Calculated properties

According to DFT (PBEsol), In2AlAs2Sb (space group P3m1) has a second-order elastic constant C44 of 23.88 GPa, a Poisson's ratio (Voigt–Reuss–Hill average) of 0.297, a Vickers hardness (empirical model) of 3.891 GPa, a longitudinal acoustic velocity (polycrystalline average) of 4.154 km s⁻¹, a shear sound speed (polycrystalline) of 2.233 km s⁻¹ and a θD from elastic constants of 243.6 K.
At the PET-OMAD-S (machine-learned potential) level, InAlNSb (space group No. 156) shows a second-order elastic constant C44 of 13.77 GPa, a Poisson's ratio (Voigt–Reuss–Hill average) of 0.394, a longitudinal acoustic velocity (polycrystalline average) of 4.041 km s⁻¹, a shear sound speed (polycrystalline) of 1.688 km s⁻¹ and a θD from elastic constants of 204.8 K.
At the PET-OMat-S (machine-learned potential) level, CdHgZn3S5 (space group R3m) shows a second-order elastic constant C44 of 22.03 GPa.
At the PBE+D3(BJ) level, InGaSeTe (space group P3m1) shows a second-order elastic constant C44 of 10.09 GPa.
At the Stillinger-Weber (force field) level, ordered CdS0.6Se0.2Te0.2 (space group No. 160) shows a second-order elastic constant C44 of 30.35 GPa.
At the MACE-MPA-0 (machine-learned potential) level, TiRuO4 (space group P-421m) shows a second-order elastic constant C44 of 76.70 GPa and a Poisson's ratio (Voigt–Reuss–Hill average) of 0.356.
According to SevenNet-0 (machine-learned potential), the gallium scandium aluminum oxide GaScAl2O6 (space group No. 146) has a second-order elastic constant C44 of 89.30 GPa, a highest Gamma-point phonon wavenumber of the calculated cell of 670.6 cm-1, a GaAl3O6–GaSc3O6 mixing energy (R3 endmembers as reference) of 29.85 meV atom⁻¹, a Poisson's ratio (Voigt–Reuss–Hill average) of 0.300, a longitudinal acoustic velocity (polycrystalline average) of 8.611 km s⁻¹ and a shear sound speed (polycrystalline) of 4.601 km s⁻¹.
According to PET-OMat-S (machine-learned potential), the Mn-Fe-Ni compound Mn2FeNi (space group No. 99) has a second-order elastic constant C44 of 126.9 GPa, a Poisson's ratio (Voigt–Reuss–Hill average) of 0.214, a longitudinal acoustic velocity (polycrystalline average) of 5.007 km s⁻¹, a shear sound speed (polycrystalline) of 3.019 km s⁻¹ and a θD from elastic constants of 444.9 K.
At the DFT (PBE) level, In3Ga2AsSb4 (space group R3m) shows a second-order elastic constant C44 of 20.00 GPa.
At the PET-OMat-S+D3(BJ) (machine-learned potential) level, ordered CdS0.5Te0.5 (space group No. 156) shows a second-order elastic constant C44 of 9.31 GPa, a Poisson's ratio (Voigt–Reuss–Hill average) of 0.383, a longitudinal acoustic velocity (polycrystalline average) of 3.422 km s⁻¹, a shear sound speed (polycrystalline) of 1.489 km s⁻¹ and a θD from elastic constants of 161.6 K.
According to MACE-MPA-0 (machine-learned potential), ScInAlGaO6 (space group No. 146) has a second-order elastic constant C44 of 74.72 GPa, a highest Gamma-point phonon wavenumber of the calculated cell of 640.2 cm-1, a ScInAl2O6–ScInGa2O6 mixing energy (R3 endmembers as reference) of 3.922 meV atom⁻¹, a Poisson's ratio (Voigt–Reuss–Hill average) of 0.290, a longitudinal acoustic velocity (polycrystalline average) of 7.115 km s⁻¹ and a shear sound speed (polycrystalline) of 3.868 km s⁻¹.
At the PET-OMAD-S (machine-learned potential) level, Mg2Cd4SSe5 (space group No. 156) shows a second-order elastic constant C44 of 11.96 GPa and a highest Gamma-point phonon wavenumber of the calculated cell of 297.2 cm-1.